{"formula": "gaseous GeH2(py)", "case": "name: dihydrido(pyridine)germanium", "xc": "PBE0-D3(BJ)//ωB97X-D3(BJ)", "remark": "not checked against measurements", "vertical ionization energy [eV]": 7.40, "adiabatic IP [eV]": 6.69, "VEA [eV]": 0.33, "electron affinity E(optimized neutral) − E(optimized anion) [eV]": 0.70, "anion vertical detachment energy [eV]": 0.91}
{"formula": "gaseous Al(N(CH3)2)2(Me-amd)", "case": "10 Pa in 100 Pa of N2, Me-amd: N,N'-dimethylacetamidinate", "xc": "unimolecular rate theory on r2SCAN-D4//PBE0-D3(BJ)", "remark": "the same calculation in ωB97M-V missed its lab check on main-group rates", "lg(k/s⁻¹) at 100 °C, total for one-step unimolecular decomposition": -14.0, "lg(k/s⁻¹) at 200 °C, total for one-step unimolecular decomposition": -7.2, "lg(k/s⁻¹) at 300 °C, total for one-step unimolecular decomposition": -3.3, "lg(k/s⁻¹) at 400 °C, total for one-step unimolecular decomposition": -1.0, "temperature for a total one-step unimolecular decomposition rate of 0.01 s⁻¹ [°C]": 355}
{"formula": "bare Cu(111)", "case": "(cyclopentadienyl)tris(dimethylamido)hafnium adsorbed on a full inhibitor layer of diethyl sulfide (bound by Et2S → C4H9S* + ½ H2; 2.7 per nm²), less one molecule per cell,, 1.48 nm² cell, gas at 10 Pa", "xc": "transition-state theory on r2SCAN+rVV10", "remark": "not checked against measurements; with estimated vibrations", "log10 of the fractional coverage of physisorbed or chemisorbed intact molecules in equilibrium with the gas at 250 °C, not counting reactions": -6.6}
{"formula": "niccolite (NiAs)", "case": "r²SCAN geometry", "xc": "r2SCAN + spin-orbit coupling + Boltzmann transport with a constant mean free path", "remark": "the same calculation in r2SCAN missed its lab check; the lattice has imaginary phonons at 295 K in one or more functionals; the mean Hall coefficient's sign depends on the scattering that is assumed", "ordinary R_H (B ∥ a, B → 0, 295 K) [×10⁻¹⁰ m³/C]": 0.167, "low-field ordinary Hall coeff. (295 K, B ∥ c, n-type negative) [×10⁻¹⁰ m³/C]": -1.40, "ordinary ⟨R_H⟩ (295 K, B → 0, orientation average) [×10⁻¹⁰ m³/C]": -0.355}
{"formula": "gas-phase dissociative attachment (e + AlH(OH) → OH⁻ + AlH)", "xc": "CCSD(T)//ωB97X-D3(BJ)", "remark": "not checked against measurements", "thermochemical threshold at 0 K [eV]": 2.24}
{"formula": "gas-phase addition reaction of CrO2Cl2 with H2 giving Cr(OH)2Cl2", "xc": "PBE0-D3(BJ)//ωB97X-D3(BJ)", "remark": "not checked against measurements", "enthalpic barrier at 298 K from infinitely separated reactants along the singlet reaction path [kJ mol⁻¹]": 109.3}
{"formula": "gas-phase reaction of Ir(CH2CHCH2)(CO)3 with HCl giving the oxidative-addition product IrH(CH2CHCH2)Cl(CO)3", "xc": "transition-state theory with Eckart tunneling on PBE0-D3(BJ)//ωB97X-D3(BJ)", "remark": "the same calculation in ωB97M-V missed its lab check on rates; may be far slower at low pressure", "base-10 logarithm of the limiting high-pressure rate constant k_∞ in cm³ molecule⁻¹ s⁻¹ at 100 °C": -26.3, "base-10 logarithm of the limiting high-pressure rate constant k_∞ in cm³ molecule⁻¹ s⁻¹ at 200 °C": -23.4, "base-10 logarithm of the limiting high-pressure rate constant k_∞ in cm³ molecule⁻¹ s⁻¹ at 300 °C": -21.5, "base-10 logarithm of the limiting high-pressure rate constant k_∞ in cm³ molecule⁻¹ s⁻¹ at 400 °C": -20.2}
{"formula": "delta-Ni2Al3", "sg": "P-3m1", "case": "J ⟂ [-12-10] within the (10-11) surface plane, single crystal, Fuchs-Sondheimer-type diffuse surfaces with p = 0", "xc": "r2SCAN + a Boltzmann size-effect model", "remark": "not checked against measurements; its bulk resistivity comes from a calculation that missed its lab check", "ρ(295 K) of a square wire, w = h = 5 nm [μΩ cm]": 48.0, "ρ(295 K) of a square wire, w = h = 10 nm [μΩ cm]": 26.8, "ρ(295 K) of a square wire, w = h = 20 nm [μΩ cm]": 16.1}
{"formula": "bare W(110) surface", "case": "surface W atom (bonded to 10 W, and to Cl of the adsorbate; level with the adsorbate-free surface's top heavy atom; one of 2 alike) beside reacted MoO2Cl2 (split into ClMoO2 (on W) and Cl (on W)), 0.88 nm⁻² coverage", "xc": "RPBE ΔSCF on r2SCAN+rVV10 geometries", "remark": "its lab check passed, but had no case like this; other products may be lower", "W 4f7/2 binding energy (referenced to the Fermi level, calibrated to one measured line) [eV]": 31.22, "XPS chemical shift of W 4f7/2 from the substrate component [eV]": -0.17}
{"formula": "Al5Mo", "sg": "R-3c", "case": "J ⟂ [11-20] within the (0001) surface plane, single crystal, Fuchs-Sondheimer-type diffuse surfaces with p = 0", "xc": "r2SCAN + a Boltzmann size-effect model", "remark": "not checked against measurements; its bulk resistivity comes from a calculation that missed its lab check", "ρ(295 K) of a square wire, w = h = 5 nm [μΩ cm]": 69.3, "ρ(295 K) of a square wire, w = h = 10 nm [μΩ cm]": 44.6, "ρ(295 K) of a square wire, w = h = 20 nm [μΩ cm]": 32.1}
{"formula": "bixbyite In2O3", "sg": "Ia-3", "case": "point defect Li_In, 1 × 10²⁰ cm⁻³ defects in the -2 charge state on C2 indium sites, excluding phonon scattering by free carriers", "xc": "HSE06 (partly with r2SCAN force constants) + T-matrix and Boltzmann transport", "remark": "the same calculation in r2SCAN missed its lab check on dopants that give free carriers; the change in the bonds probably reaches beyond the atoms calculated; rough, as an atom is too loosely held to be harmonic", "LTC at 300 K with the defect modelled solely by its mass difference ΔM [W/mK]": 12.2}
{"formula": "TiSi2", "sg": "Fddd", "case": "freestanding 1.24-nm-thick (111)-oriented thin film, cell axes a, b, c in order of increasing length, atomic layers: 20, termination: Si on both faces, unrelaxed outermost Si–Si interlayer spacing: 0.28 Å", "xc": "PBEsol on rescaled r2SCAN geometries", "remark": "partly reconstructed from the ideal cut", "Fermi-level DOS per atom [states/(eV atom)]": 0.463}
{"formula": "loss of one Br atom from adsorbed SiH2Br to the surface, forming SiH2* and Br*, on Si-terminated Mo3Si(110)", "xc": "r2SCAN+rVV10//rev-vdW-DF2", "remark": "not checked against measurements", "reaction energy E_rxn, non-interacting separate adsorbates [eV]": -0.22}
{"formula": "the gas-phase reaction TiCl4 + NH3 → TiCl3(NH2) + HCl", "xc": "CCSD(T)//PBE0-D3(BJ)", "remark": "not checked against measurements", "ΔrH(298 K) [kJ mol⁻¹]": 57.1}
{"formula": "loss of one H atom from adsorbed SiHI to the surface, forming SiI* and H*, on Si-terminated CoSi2(111)", "xc": "r2SCAN+rVV10//rev-vdW-DF2", "remark": "not checked against measurements", "reaction energy E_rxn, non-interacting separate adsorbates [eV]": -0.40}
{"formula": "HfO2/SiO2 on Si(001) (model 2)", "case": "Si atom (bonded to 1 H at 1.49 Å and 3 Si at 2.32 to 2.37 Å; 0.7 Å into the Si from the Si/SiO2 interface at the channel's upper face) in a stack", "xc": "PBEsol ΔSCF on HSE06 geometries", "remark": "atoms' shifts narrowly missed their lab check; one small model of the interface; the frozen core made Si's shifts 12% too large in test molecules", "Si 2p CLS vs. mean BE inside the Si [eV]": 0.04, "initial-state Si 2p CLS (vs. Si interior average) [eV]": -0.17, "final-state contribution to the Si 2p core-level shift relative to the mean line inside the silicon [eV]": 0.21}
{"formula": "amorphous phase of In-Ga-Zn-O with 10:1:1 cation stoichiometry", "case": "O atom (bonded to 3 In; 3.77 Å from the defect) at interstitial H (charge +1; as a hydroxyl; nearest metals Zn at 2.2 Å, In at 2.5 Å, In at 2.6 Å, In at 2.7 Å and In at 2.9 Å)", "xc": "DFT (r2SCAN)", "remark": "such values missed their lab check; a learned potential made the glass", "¹⁷O NMR quadrupolar coupling parameter C_Q [MHz]": 2.28, "EFG asymmetry parameter η": 0.67}
{"formula": "aminated monoclinic HfO2(001), with 3.8 bridging NH2 and 3.8 bridging OH per nm²", "case": "recoil ejection of OH from the surface, kick along the outward normal to the group OH as a whole, which has 2 O-Hf bonds to the surface and whose O lies 1.69 Å below the highest atom, 1.06 nm² cell at 0 K, one trajectory after a recoil of 8.422 eV", "xc": "r2SCAN molecular dynamics", "perpendicular kinetic energy E_⊥ of OH at 5.57 fs [eV]": 7.73, "perpendicular kinetic energy E_⊥ of OH at 11.5 fs [eV]": 6.22, "perpendicular kinetic energy E_⊥ of OH at 18.05 fs [eV]": 4.80, "perpendicular kinetic energy E_⊥ of OH at 24.18 fs [eV]": 3.88, "perpendicular kinetic energy E_⊥ of OH at 32.19 fs [eV]": 3.00, "perpendicular kinetic energy E_⊥ of OH at 41.8 fs [eV]": 2.29}
{"formula": "hydrogenated amorphous silicon carbonitride (SiCN:H) with 21% H (modelled as Si46N32C26H28)", "case": "one HCl molecule, at one cell's lowest site, centred 2.68 Å from the nearest atom of the undisturbed glass, closest contact H to N 1.68 Å", "xc": "r2SCAN on r2SCAN+rVV10 geometries", "remark": "not checked against measurements; the glass is a bond-switching model; for the intact gas, which may also react with the glass", "E(host + dissolved gas) − E(host) − E(free gas) [eV]": -0.29}
{"formula": "α-cristobalite SiO2(101) terminated by 4.9 non-geminal single silanol groups per nm²", "case": "reaction O-Ru(C5H5)* + H2O + H2O → O-Ru(OH)* + CpH + H2O (co-reactant's ligand exchange; following O-H* + RuCp2 → O-Ru(C5H5)* + CpH; the grafted Ru is bonded to one O and one OH of the surface), surface supercell of 1.63 nm²", "xc": "r2SCAN+rVV10", "zero-point correction to the co-adsorption energy of both molecules before reaction [eV]": 0.20, "zero-point vibrational energy (ZPVE) correction to the reaction energy between separated reactants and separated products [eV]": 0.00}
{"formula": "OSG network (SiCOH) of composition Si22C22O33H66 with as many CH3 groups as silicon atoms", "case": "reaction Si-O + HF → Si-F + H-O of one molecule with one Si-O bond, scission of one 1.64 Å bond chosen for its low-lying transition state, with 2 O and 2 C around the attacked silicon and 2 Si subtending 137° at the leaving oxygen", "xc": "r2SCAN+rVV10", "remark": "not checked against measurements; the glass is a bond-switching model", "energy of the molecular precursor state relative to the gas-phase molecule plus the empty glass [eV]": -0.51}
{"formula": "Pt", "sg": "Fm-3m", "case": "pure shear stress on the (001) plane in the [100] direction", "xc": "DFT (r2SCAN)", "remark": "this method missed its lab check; a lower, probably false magnetic state was set aside; so low a stress is rough, and there may be a later peak; sensitive to the electronic smearing", "ideal shear strength (first maximum of the true stress) [GPa]": 1.45, "ratio of ideal shear strength to shear modulus": 0.028}
{"formula": "wurtzite GaN", "sg": "P6_3mc", "case": "point defect Sb_Ga, q = +2, w/o free-carrier scattering, directional avg.", "xc": "r2SCAN + T-matrix and Boltzmann transport", "remark": "this method missed its lab check on dopants that give free carriers; the defect's scattering is probably a little low", "phononic thermal conductivity at 300 K with 1 × 10¹⁷ defects per cubic centimeter [W/mK]": 240, "phonon heat conductivity for 1 × 10¹⁸ defects per cubic centimetre at 300 K [W/mK]": 238, "κ_ph (T = 300 K, n_def = 1 × 10¹⁹ cm⁻³) [W/mK]": 223, "300 K lattice thermal conductivity at a defect density of 1E20 cm-3 [W/mK]": 150, "κ_lat(300 K) at a defect concentration of 1×10²¹ cm⁻³ [W/mK]": 63.1}
{"formula": "gas-phase dissociative ionization e⁻ + Ir(EtCp)(CO)2 → Ir(EtCp)(CO)⁺ + CO + 2 e⁻", "xc": "B2GP-PLYP-D3(BJ)//ωB97X-D3(BJ)", "remark": "not checked against measurements", "thermochemical threshold at 0 K [eV]": 9.87}
{"formula": "bare Ru(0001)", "case": "ordered monolayer of the sulfonic acid C4H10O3S (R-SO3H → RSO3* + ½ H2, R = butyl), 4.54 molecules per nm², 2 per cell", "xc": "rev-vdW-DF2", "remark": "this kind of calculation missed its lab check", "film thickness from the topmost atom of the uncoated substrate to the topmost atom of the monolayer, ignoring hydrogen [Å]": 7.1}
{"formula": "second transition state in the aqueous oxidation of the Si-Ge bond of Si(GeH3)2(OH)-GeH3 (a cluster model of SiGe) by H2O2", "case": "3 further explicit waters, etchant at 1 mol/L, multistep oxidation; at this point: H transfer", "xc": "ωB97M-V/SMD//B3LYP-D4", "WBI(Si–Ge_leaving)": 0.88, "IAO-derived charge of the silicon center [e]": 0.83, "charge of the departing Ge atom in the intrinsic atomic orbital basis [e]": 0.15}
{"formula": "diamond cubic Si", "case": "point defect H_i, charge -1, C3v symmetry, local vibrational mode: the highest of 2, mainly a stretch of Si-H", "xc": "DFT (r2SCAN)", "remark": "may depend on the cell's size and k-points; rough, as the stretch pulls hard on its neighbours", "harmonic vibrational frequency [cm-1]": 1109, "harmonic LVM frequency ω after D-for-H substitution at the defect [cm-1]": 794}
{"formula": "short-circuited NbN(111)/Al0.67Sc0.33N(0001)/NbN(111) capacitor with a wurtzite film and Nb-terminated electrodes", "case": "8 cation layers thick, ordered alloy with zigzag minority-cation chains, rock-salt NbN strained to match the film, abrupt single-domain model, interface with the polarization pointing away from it", "xc": "r2SCAN+rVV10", "remark": "not checked against measurements; the electrode is strained by up to 5.0%", "area-normalised count of contacts from film aluminum to electrode niobium [per nm²]": 21.7, "shortest contact distance between film Al and electrode Nb atoms [Å]": 3.22, "average length of interfacial contacts between Al atoms of the film and Nb atoms of the electrode [Å]": 3.24}
{"formula": "the gas-phase dissociative electron attachment e⁻ + WFCl5 → WFCl4 + Cl⁻", "xc": "PBE0-D3(BJ)//ωB97X-D3(BJ)", "remark": "not checked against measurements", "thermochemical threshold at 0 K [eV]": -1.25}
{"formula": "TiN(001)/m-HfO2(010)/TiN(001) (+3.7 O/nm²)", "case": "Ti atom (bonded to 5 N at 2.03 to 2.13 Å and 1 O at 2.14 Å; bonded to the added O; 2.2 Å into the electrode from the electrode's outer plane) at interstitial O (2.3 Å into the electrode from the electrode's outer plane) in a stack", "xc": "r2SCAN ΔSCF", "remark": "atoms' shifts narrowly missed their lab check; one small model of the interface; includes a wider rearrangement of the stack; atoms move off their sites", "Ti 2p3/2 binding energy relative to the Fermi level, calibrated to one measured line [eV]": 455.21, "Ti 2p core-electron binding energy (CEBE) minus its mean inside the electrode without the defect [eV]": 0.24}
{"formula": "solid Rh(C5Me5)(cod)", "case": "hypothetical molecular crystal built by substitution into the Co analogue's structure, P21/c, 4 f.u. per primitive cell", "xc": "rev-vdW-DF2", "remark": "this method missed its lab check on differences between like compounds; this functional's sublimation energies depend on the pseudopotentials", "vibrationless sublimation energy Δ_subE at 0 K [kJ mol⁻¹]": 111.7, "heat of sublimation at 298 K [kJ mol⁻¹]": 106.6, "energy required to separate the crystal into isolated molecules frozen at their crystal geometry [kJ mol⁻¹]": 114.4, "conformational energy change from the in-crystal to the relaxed gas-phase geometry [kJ mol⁻¹]": -2.7}
{"formula": "gas-phase dissociative attachment (e + WCl(OH) → OH⁻ + WCl)", "xc": "PBE0-D3(BJ)//ωB97X-D3(BJ)", "remark": "not checked against measurements; a ground state's spin is unsure", "thermochemical threshold at 0 K [eV]": 3.15}